With DFT (PBE), we obtain for PbTiO2Se (No. 123) (remark: doubtful) a Voigt–Reuss–Hill shear modulus of 54.71 GPa, a Young's modulus E in the Hill approximation of 139.7 GPa, an elastic stiffness coefficient c11 of 243.3 GPa, an elastic stiffness coefficient c12 of 139.6 GPa, an elastic stiffness coefficient c13 of 28.24 GPa and an elastic stiffness coefficient c33 of 142.1 GPa.
Calculations on SnGeSi4P8 (No. 6) (constrained to the SnGeSi4As8 lattice) with PBEsol+D3(BJ) yield a density of states within about 0.4 eV of the Fermi energy of 0.274 states/eV per atom.